## Mo2VTiO6 (space group R3), uniaxial strain ε = -2% along [0001]
HSE06 hybrid DFT results
remark: doubtful
calculated band gap: 0.00 eV

## Ga2In4Se5S (space group P3m1)
HSE06+D3 results
remark: doubtful: the cell may not be fully relaxed
electron effective mass: 0.15 m_e

## ordered Mg1.5Cd0.5Hf2Ni3 (space group Pm)
r2SCAN meta-GGA results
theoretical density: 9.063 g/cm³
mean nearest-neighbor separation: 2.629 Å
unit-cell edge length a: 7.441 Å
cell length b: 4.345 Å
c: 7.538 Å
β (conventional cell): 109.8 °

## Ta5Sb (space group Cmmm), under an applied pressure of 0.5 GPa
r2SCAN meta-GGA results
unit-cell edge length a: 4.588 Å
cell length b: 13.61 Å
c: 3.537 Å
theoretical density: 15.43 g/cm³
mean nearest-neighbor separation: 2.856 Å
Ta-site bond length averaged over the 12 nearest neighbours: 3.000 Å

## Si2H2Cl4 (space group P21/c)
DFT-LDA results
atomic volume: 20.4 Å³ per atom

## C6H8B2O4 (space group P-1)
rVV10 results
electron effective mass: 1.62 m_e

## SnPt7 (space group Fm-3m)
GFN1-xTB (tight binding) results
remark: without LO-TO splitting
highest-frequency Γ mode without LO–TO splitting: 177 cm-1

## C4H5N3O2 (space group P1), under an applied pressure of 2 GPa
EV93 results
remark: doubtful
electron effective mass: 3.69 m_e